Calculated properties

Crystal	Symmetry	Case	Functional	V/N [A^3/atom]
Ni8Ti16P12O	Amm2	without spin polarization	DFT (r2SCAN)	13.0